Computed values

We ran DFT-HSE06 on tetragonal SnAgSb (space group P4/nmm) and found that its mean atomic volume is 25.4 Å³ per atom.